DFT results

HSE predicts that Si on Ga's site with added H near the interface of Al2O3 on GaN(0001) (0.9 Å deep in GaN, interface 1, Ga-face (0001) GaN/Al2O3) (remark: one site in one model; not checked against measurements) has a binding energy of H (positive for bound) referenced to the H interstitial 5.1 Å deep in GaN, EF at the conduction-band minimum of GaN of 1.26 eV.